Calculated properties

the pre-reaction complex of the gas-phase protolysis W(OH)2F4 + H2O → W(OH)3F3 + HF (singlet state) was studied in PW6B95-D3(BJ)//ωB97X-D3(BJ) (remark: not checked against measurements), where its enthalpy at 298 K with respect to the infinitely separated reactants equals -42.4 kJ mol⁻¹.
Within r²SCAN ΔSCF on HSE06 geometries, an N atom (bonded to 4 Ga at 1.91 to 2.00 Å; 2.3 Å from the defect's centre; 6.0 Å into the GaN from the interface at the N face (000-1) of GaN) at interstitial H (charge -1; 4.7 Å into the GaN from the interface at the N face (000-1) of GaN) in a stack of Si3N4 on polar GaN surfaces (remark: atoms' shifts narrowly missed their lab check; one small model of the interface) is found to have a N 1s BE shift (reference: mean line position inside defect-free GaN) of -0.58 eV.
Within ωB97M-V/SMD//B3LYP-D4 with no outer waters, the aqueous conversion of [GaF3(OH)(H2O)]⁻ (trigonal bipyramidal, singlet) to [GaF3(OH)]⁻ (tetrahedral, singlet) (liquid water as the balancing species) (remark: not checked against measurements) is found to have a ΔG° at 25 °C of -12.7 kJ mol⁻¹.
Within r²SCAN+rVV10, a shorted capacitor of polar (Pca21) HfO2 (111) between Ru(0001) electrodes (6 cation planes thick, hcp Ru strained to fit the film, abrupt single-domain model, polarization counted from cubic fluorite, with 1/2 O added for each outermost cation at its top interface, polarized away from the top interface) (remark: not checked against measurements) is found to have a zero-field out-of-plane polarisation of the structure at the film centre, referenced to the cubic fluorite phase of 28.4 μC cm⁻², a displacement field D in the middle of the film of 27.4 μC cm⁻², an out-of-plane strain ε_33 at the film's midplane (reference: bulk at the same in-plane lattice) of 0.1 % and a mean out-of-plane polar cation–anion displacement δ_z in the bulk crystal of 0.17 Å.